DFT results

| crystal | symmetry | theory | result |
|---|---|---|---|
| tetragonal Ti$_{2}$RhCu | I4/mmm, No. 139 | r2SCAN | Cu-site V$_{zz}$ -2.49 ×10²¹ V/m²; Cu quadrupolar asymmetry parameter η$_{Q}$ 0.00; magnitude of C$_{Q}$(Cu) 13.2 MHz; highest Cu NQR frequency 6.62 MHz |
| rhombohedral La$_{2}$Pd$_{6}$GeB | R$\bar{3}$m, No. 166 | r2SCAN | B-site V$_{zz}$ -0.08 ×10²¹ V/m²; B quadrupolar asymmetry parameter η$_{Q}$ 0.00; magnitude of C$_{Q}$(B) 0.083 MHz; highest B NQR frequency 0.042 MHz |
| trigonal Ag$_{2}$NiTi$_{2}$S$_{6}$ | P$\bar{3}$1m, No. 162 | r2SCAN | Ti-site V$_{zz}$ -0.29 ×10²¹ V/m²; Ti quadrupolar asymmetry parameter η$_{Q}$ 0.00; magnitude of C$_{Q}$(Ti) 1.71 MHz; highest Ti NQR frequency 0.366 MHz; S-site V$_{zz}$ 3.59 ×10²¹ V/m²; S quadrupolar asymmetry parameter η$_{Q}$ 0.75 |
| hexagonal Sc$_{2}$Co$_{3}$Si | P6$_{3}$/mmc, No. 194 | r2SCAN | Sc-site V$_{zz}$ -0.77 ×10²¹ V/m²; Sc quadrupolar asymmetry parameter η$_{Q}$ 0.00; magnitude of C$_{Q}$(Sc) 4.12 MHz; highest Sc NQR frequency 0.882 MHz; Co-site V$_{zz}$ -2.17 ×10²¹ V/m²; Co quadrupolar asymmetry parameter η$_{Q}$ 0.34 |
| orthorhombic KPuTeCl$_{2}$ | Cmcm, No. 63 | r2SCAN+rVV10 | Cl-site V$_{zz}$ 3.29 ×10²¹ V/m²; Cl quadrupolar asymmetry parameter η$_{Q}$ 0.22; magnitude of C$_{Q}$(Cl) 6.50 MHz; highest Cl NQR frequency 3.28 MHz |
| rhombohedral TlNbO$_{3}$ | R$\bar{3}$, No. 148 | r2SCAN+rVV10 | O-site V$_{zz}$ 1.66 ×10²¹ V/m²; O quadrupolar asymmetry parameter η$_{Q}$ 0.88; magnitude of C$_{Q}$(O) 1.03 MHz; highest O NQR frequency 0.277 MHz |
| orthorhombic MgNiGa | Imma, No. 74 | r2SCAN | Mg-site V$_{zz}$ 0.65 ×10²¹ V/m²; Mg quadrupolar asymmetry parameter η$_{Q}$ 0.71; magnitude of C$_{Q}$(Mg) 3.13 MHz; highest Mg NQR frequency 0.868 MHz; Ni-site V$_{zz}$ -3.21 ×10²¹ V/m²; Ni quadrupolar asymmetry parameter η$_{Q}$ 0.37 |
| monoclinic Cu$_{2}$CdSnSe$_{2}$S$_{2}$ | C2, No. 5 | r2SCAN | Cu-site V$_{zz}$ -1.76 ×10²¹ V/m²; Cu quadrupolar asymmetry parameter η$_{Q}$ 0.67; magnitude of C$_{Q}$(Cu) 9.39 MHz; highest Cu NQR frequency 5.03 MHz; Cd-site V$_{zz}$ 1.10 ×10²¹ V/m²; Cd quadrupolar asymmetry parameter η$_{Q}$ 0.29 |
| monoclinic C$_{15}$H$_{10}$BrNO$_{2}$ | Cc, No. 9 | r2SCAN+rVV10 | N-site V$_{zz}$ -8.21 ×10²¹ V/m²; N quadrupolar asymmetry parameter η$_{Q}$ 0.08; magnitude of C$_{Q}$(N) 4.06 MHz; highest N NQR frequency 3.12 MHz; Br-site V$_{zz}$ 85.6 ×10²¹ V/m²; Br quadrupolar asymmetry parameter η$_{Q}$ 0.08 |
| orthorhombic YZr$_{3}$N$_{4}$ | Cmmm, No. 65 | r2SCAN | Y-site V$_{zz}$ 1.36 ×10²¹ V/m²; Y quadrupolar asymmetry parameter η$_{Q}$ 0.50 |
| orthorhombic La$_{2}$AgC | Cmcm, No. 63 | r2SCAN | Ag-site V$_{zz}$ -11.2 ×10²¹ V/m²; Ag quadrupolar asymmetry parameter η$_{Q}$ 0.66; C-site V$_{zz}$ 0.49 ×10²¹ V/m²; C quadrupolar asymmetry parameter η$_{Q}$ 0.56 |
| Cs2LiAsS4 | Fddd | r2SCAN+rVV10 | Cs-site V$_{zz}$ 10.4 ×10²¹ V/m²; Cs quadrupolar asymmetry parameter η$_{Q}$ 0.64; magnitude of C$_{Q}$(Cs) 0.865 MHz; highest Cs NQR frequency 0.178 MHz; Li-site V$_{zz}$ 0.014 ×10²¹ V/m²; Li quadrupolar asymmetry parameter η$_{Q}$ 0.82 |
| CsLiOsH6 | Cm | r2SCAN | Cs-site V$_{zz}$ -17.3 ×10²¹ V/m²; Cs quadrupolar asymmetry parameter η$_{Q}$ 0.15; magnitude of C$_{Q}$(Cs) 1.43 MHz; highest Cs NQR frequency 0.306 MHz; Li-site V$_{zz}$ 0.21 ×10²¹ V/m²; Li quadrupolar asymmetry parameter η$_{Q}$ 0.66 |
| orthorhombic La$_{2}$Pd$_{4}$In$_{3}$ | Cmce, No. 64 | r2SCAN | La-site V$_{zz}$ -5.74 ×10²¹ V/m²; La quadrupolar asymmetry parameter η$_{Q}$ 0.81; magnitude of C$_{Q}$(La) 28.6 MHz; highest La NQR frequency 5.70 MHz |
| hexagonal CaPdGe | P$\bar{6}$2m, No. 189 | r2SCAN | Ca-site V$_{zz}$ -1.22 ×10²¹ V/m²; Ca quadrupolar asymmetry parameter η$_{Q}$ 0.64; magnitude of C$_{Q}$(Ca) 1.21 MHz; highest Ca NQR frequency 0.248 MHz; Ge-site V$_{zz}$ 6.64 ×10²¹ V/m²; Ge quadrupolar asymmetry parameter η$_{Q}$ 0.48 |
| orthorhombic Sr$_{3}$SnGe$_{3}$ | Cmcm, No. 63 | r2SCAN | Sn-site V$_{zz}$ -24.9 ×10²¹ V/m²; Sn quadrupolar asymmetry parameter η$_{Q}$ 0.19 |